{"compound": "orthorhombic Ni5Si", "space_group": "Pmmn", "method": "PBEsol+DMFT", "max. long-lived d moment (PM state) [Bohr magnetons]": 0.150, "largest equal-time local magnetic moment of any d shell [Bohr magnetons]": 1.017}
{"compound": "tetragonal Cd4MnS4Se", "space_group": "I-4", "system": "P-on-S substitution, 8.33% P-doped", "method": "PBEsol+DMFT", "max. long-lived d moment (PM state) [Bohr magnetons]": 4.779, "largest equal-time local magnetic moment of any d shell [Bohr magnetons]": 4.802}
{"compound": "tetragonal TiS2 (titanium(IV) sulfide)", "space_group": "P42/mnm", "method": "PBEsol+DMFT", "max. long-lived d moment (PM state) [Bohr magnetons]": 0.030, "largest equal-time local magnetic moment of any d shell [Bohr magnetons]": 1.462}
{"compound": "Fe5Al3", "space_group": "Im-3m", "method": "PBEsol+DMFT", "max. long-lived d moment (PM state) [Bohr magnetons]": 2.110, "largest equal-time local magnetic moment of any d shell [Bohr magnetons]": 2.467}
{"compound": "tetragonal ZrVCu2Ga4", "space_group": "P4mm", "method": "PBEsol+DMFT", "max. long-lived d moment (PM state) [Bohr magnetons]": 0.673, "largest equal-time local magnetic moment of any d shell [Bohr magnetons]": 2.080, "m*/m_band": 1.308}
{"compound": "trigonal BaRhBiO6", "space_group": "P312", "system": "(11-20) surface plane, t_film = 10.8 Å", "method": "PBEsol+DMFT", "max. long-lived d moment (PM state) [Bohr magnetons]": 0.715, "largest equal-time local magnetic moment of any d shell [Bohr magnetons]": 1.548}
{"compound": "Mg3VO4", "space_group": "Cmmm", "method": "PBEsol+DMFT", "max. long-lived d moment (PM state) [Bohr magnetons]": 2.908, "largest equal-time local magnetic moment of any d shell [Bohr magnetons]": 2.984}
{"compound": "cubic FeCo2Ga", "space_group": "Fm-3m", "system": "Hf-on-Ga substitution, 12.5% Hf-doped", "method": "PBEsol+DMFT", "max. long-lived d moment (PM state) [Bohr magnetons]": 2.621, "largest equal-time local magnetic moment of any d shell [Bohr magnetons]": 2.811}
{"compound": "half-Heusler MnRhSb", "system": "(110) surface plane, t_film = 10.6 Å", "method": "PBEsol+DMFT", "max. long-lived d moment (PM state) [Bohr magnetons]": 3.995, "largest equal-time local magnetic moment of any d shell [Bohr magnetons]": 4.077}
{"compound": "cubic MnN (manganese mononitride)", "space_group": "Fm-3m", "system": "Cl-on-N substitution, substitution level 1/16", "method": "PBEsol+DMFT", "remark": "not the ground state", "max. long-lived d moment (PM state) [Bohr magnetons]": 3.400, "largest equal-time local magnetic moment of any d shell [Bohr magnetons]": 3.630}
{"compound": "CrMn2Ni", "space_group": "Fm-3m", "system": "V substituting for Cr, 1 in 8", "method": "PBEsol+DMFT", "max. long-lived d moment (PM state) [Bohr magnetons]": 1.868, "largest equal-time local magnetic moment of any d shell [Bohr magnetons]": 2.671}
{"compound": "tetragonal Ba3Ti2O6", "space_group": "I4/mmm", "method": "PBEsol+DMFT", "max. long-lived d moment (PM state) [Bohr magnetons]": 0.277, "largest equal-time local magnetic moment of any d shell [Bohr magnetons]": 1.304, "m*/m_band": 1.418}